First-principles data

DFT (PBEsol) predicts that NaNdSe₂ in R3̄m, #166 has a volume per atom of 26.3 A^3/atom.
r2SCAN meta-GGA gives NaLi₃PtO₄ in Cm, #8 a volume per atom of 11.3 A^3/atom.
DFT (PBEsol) gives Y₆NiGe₂ in P6̄2m, #189 a volume per atom of 24.0 A^3/atom.
DFT (PBEsol) predicts that CsCdAs in P4/nmm, #129 has a volume per atom of 30.6 A^3/atom.
PET-OMat-S (machine-learned potential) predicts that Ca4Pd4AsP3 in Fmm2 has a volume per atom of 20.8 A^3/atom.
PET-MAD-S 1.6 (machine-learned potential) predicts that Sc₅CuSe₆S₂ in R3m, #160 has a volume per atom of 23.5 A^3/atom.
DFT (PBEsol) gives SrCaMg₅Ag in Pm, #6 a volume per atom of 26.3 A^3/atom.
r2SCAN+SOC gives ScAlGe in P4/nmm, #129 a volume per atom of 17.9 A^3/atom.
r2SCAN meta-GGA predicts that Ti5Co6Zn in Immm has a volume per atom of 13.0 A^3/atom.
SevenNet-l3i5 (machine-learned potential) predicts that H₆InGaN₂F₆ in Cm, #8 has a volume per atom of 10.6 A^3/atom.
rVV10 gives UNi4Pt in R3m a volume per atom of 14.4 A^3/atom.
PET-OMat-S (machine-learned potential) predicts that Nb3Mo2CrC4N2 in C2/m (remark: not the ground state) has a volume per atom of 10.8 A^3/atom.
SevenNet-l3i5 (machine-learned potential) gives PtCoNiCuRu₄ in I4mm, #107 a volume per atom of 13.2 A^3/atom.
DFT (PBEsol) predicts that BaAg₂Bi₂ in P4/nmm, #129 has a volume per atom of 28.2 A^3/atom.
DFT-LDA predicts that Sc₂ZrS in C2/m, #12 has a volume per atom of 19.9 A^3/atom.
DFT (PBEsol) predicts that LaFe₂Si in R3m, #160 has a volume per atom of 17.4 A^3/atom.